Calculated properties

elementary step Si₃H₈* → SiH₃SiHSiH₃* + H* on NiSi(111) (Ni/Si termination) precovered with 1.9 ethylcyclopentadienyl (EtCp) per nm², 1.54 nm² cell | harmonic transition-state theory on optB88-vdW//rev-vdW-DF2 (remark: the same calculation in rev-vdW-DF2 missed its lab check on clean surfaces' barriers) | log10 of the forward rate constant in s⁻¹ at 200 °C: 12.4 | log10 of the forward rate constant in s⁻¹ at 300 °C: 12.4 | log10 of the forward rate constant in s⁻¹ at 400 °C: 12.4 | log10(k_rev/s⁻¹) at 300 °C, per site at unit coverages: -0.4 | log10(sr) at 300 °C, with sr the reactive sticking coefficient without blocking by the layer: -0.1
monoclinic HfO₂ [P2₁/c], Cu in an interstitial position next to a Sn substitutional on Hf (Cuᵢ–Sn_Hf), charge +1 | r2SCAN (remark: such values missed their lab check) | initial-state O 1s core-level binding-energy shift relative to the perfect crystal (single atom 3.1 Å from the defect center, lower value of the 2 inequivalent sites at that distance): 0.34 eV | O 1s BE(defective) − BE(pristine), initial state only, single atom, higher-valued of 2 kinds of site at 3.1 Å from the defect centre: 0.43 eV | O 1s binding energy shift relative to defect-free bulk in the initial-state approximation (single atom 3.4 Å from the defect centre): 0.28 eV
clean platinum (111) surface, ordered monolayer of the phosphonic acid C10H6F17O3P (R-PO(OH)2 → RPO3* + H2, R = 1H,1H,2H,2H-perfluorodecyl), 3.75 molecules per nm², 1 per cell | optB88-vdW on rev-vdW-DF2 geometries (remark: not checked against measurements) | grafting energy per molecule from the vapour onto the ungrafted surface (favourable when negative): -1.03 eV
CH3CH2CH2 adsorbed on Al/Cu-terminated θ-CuAl2(101) | rev-vdW-DF2 | d(C_ads–Al_surf), shortest: 2.01 Å | intramolecular C–C bond length of the adsorbed species: 1.53 Å